Calculated properties

Q: What does r²SCAN+rVV10 give for tin cluster (n = 3) on a bare WC(0001) substrate with an tungsten-terminated surface (best structure from the search, no reaction with the substrate) (remark: this method missed its lab check)?
A: The binding energy per atom against isolated adatoms (positive if bound) is 0.44 eV, the energy to detach one atom as an isolated adatom is 0.70 eV and the binding energy per atom against free atoms (positive if bound) is 4.64 eV.

Q: What does rev-vdW-DF2 give for the Zn_2 cluster on a 1T-HfS2 monolayer (best structure from the search, no reaction with the substrate) (remark: the same calculation in r2SCAN+rVV10 missed its lab check)?
A: The binding energy per atom against isolated adatoms (positive if bound) is 0.07 eV, the energy to detach one atom as an isolated adatom is 0.13 eV, the energy per atom relative to the bulk metal is 0.88 eV and the binding energy per atom against free atoms (positive if bound) is 0.23 eV.

Task: estimate the HSE06+D3(BJ)//r²SCAN+rVV10 result for a 2-atom Rh cluster on α-cristobalite SiO2(101) with 4.9 NH2 per nm² (lowest form found, unreacted with the surface) (remark: the same calculation in r2SCAN+rVV10 missed its lab check; may include a change of the surface itself; an atom lies within the surface; the surface is metastable, as it has a lower form).
Answer: binding energy per atom against isolated adatoms (positive if bound) 0.40 eV, energy to detach one atom as an isolated adatom 0.81 eV and binding energy per atom against free atoms (positive if bound) 2.41 eV

Task: estimate the RPBE result for supported Pd_3 on the bare CoSi2(111) surface terminated by the Si-Co-Si trilayer (best structure from the search, no reaction with the substrate) (remark: the same calculation in r2SCAN+rVV10 missed its lab check).
Answer: binding energy per atom against isolated adatoms (positive if bound) -0.50 eV and binding energy per atom against free atoms (positive if bound) 3.65 eV

Task: estimate the r²SCAN+rVV10 result for a 5-atom Mg cluster on the hydroxylated m-HfO2 (-111) surface, with terminal and bridging OH coverages of 2.3 and 2.3 nm⁻² (best structure from the search, no reaction with the substrate) (remark: this method missed its lab check).
Answer: binding energy per atom against isolated adatoms (positive if bound) 0.35 eV, energy per atom relative to the bulk metal 0.62 eV, binding energy per atom against free atoms (positive if bound) 1.20 eV and energy to split into adsorbed clusters of 3 and 2 atoms 0.10 eV

Q: What does r²SCAN+rVV10 give for a 2-atom Nb cluster on bare β-Mo2N(001) (lowest form found, unreacted with the surface) (remark: this method missed its lab check; rests on an intact structure that is metastable against reacting with the surface; the slab's magnetism may be an artefact)?
A: The binding energy per atom against isolated adatoms (positive if bound) is 0.34 eV, the energy to detach one atom as an isolated adatom is 0.67 eV, the energy per atom relative to the bulk metal is 1.33 eV and the binding energy per atom against free atoms (positive if bound) is 5.43 eV.

Q: What does GGA-PBEsol give for a 2-atom Mo cluster on monolayer MoSe2 (lowest form found, unreacted with the surface) (remark: the same calculation in r2SCAN+rVV10 missed its lab check; rests on an intact structure that is metastable against reacting with the surface)?
A: The binding energy per atom against isolated adatoms (positive if bound) is 1.54 eV and the energy to detach one atom as an isolated adatom is 3.09 eV.

Task: estimate the GGA-PBEsol result for a supported Re_3 cluster on hydroxylated α-Al2O3(0001) at a bridging-OH density of 15.3 nm⁻² (best structure from the search, no reaction with the substrate) (remark: the same calculation in r2SCAN+rVV10 missed its lab check).
Answer: binding energy per atom against isolated adatoms (positive if bound) 3.27 eV, energy per atom relative to the bulk metal 4.85 eV and binding energy per atom against free atoms (positive if bound) 3.94 eV

Q: What does GGA-PBEsol give for the clean GaAs(110) surface with an adsorbed In_3 cluster (best structure from the search, no reaction with the substrate) (remark: the same calculation in r2SCAN+rVV10 missed its lab check; the flat form isn't level)?
A: The binding energy per atom against isolated adatoms (positive if bound) is 0.27 eV, the energy to detach one atom as an isolated adatom is 0.43 eV and the binding energy per atom against free atoms (positive if bound) is 2.34 eV.

Task: estimate the r²SCAN+rVV10 result for Al2/H-Si(111), with one H on every top Si atom (best structure from the search, no reaction with the substrate) (remark: this method missed its lab check; the intact adatom is only metastable; rests on an intact structure that is metastable against reacting with the surface).
Answer: binding energy per atom against isolated adatoms (positive if bound) 0.50 eV and energy to detach one atom as an isolated adatom 1.01 eV

Q: What does GGA-PBEsol give for the clean TiC(100) surface with an adsorbed Zn_4 cluster (best structure from the search, no reaction with the substrate) (remark: the same calculation in r2SCAN+rVV10 missed its lab check)?
A: The binding energy per atom against isolated adatoms (positive if bound) is 0.83 eV, the energy to detach one atom as an isolated adatom is 1.25 eV, the energy per atom relative to the bulk metal is 0.37 eV, the binding energy per atom against free atoms (positive if bound) is 1.21 eV and the energy to split into adsorbed clusters of 2 and 2 atoms is 1.33 eV.

Task: estimate the r²SCAN+rVV10 result for a 6-atom Zn cluster on bare TaC(100) (lowest form found, unreacted with the surface) (remark: this method missed its lab check; a larger cell may hold a lower, longer shape).
Answer: binding energy per atom against isolated adatoms (positive if bound) 0.61 eV, energy to detach one atom as an isolated adatom 0.65 eV, energy per atom relative to the bulk metal 0.37 eV, binding energy per atom against free atoms (positive if bound) 1.31 eV, energy to split into adsorbed clusters of 4 and 2 atoms 0.64 eV and energy to split into adsorbed clusters of 3 and 3 atoms 0.75 eV